DFT-r2SCAN gives an Al atom occupying a Ge lattice site complexed with a N atom occupying an O lattice site (AlGe–NO) in argutite (GeO2) (charge +4, C1 symmetry, atom: the defect's N, with 2 O as neighbours) (remark: the defect has a further local mode, which wasn't calculated; further local modes may be missing) an O–N–O valence angle of 114 deg.
DFT-r2SCAN predicts that a N atom occupying an O lattice site complexed with a Zn atom occupying a Sn lattice site (NO–ZnSn) in rutile SnO2 (space group P42/mnm) (charge +3, C1 symmetry, atom: the defect's N, with 2 O as neighbours) has an O–N–O valence angle of 114 deg.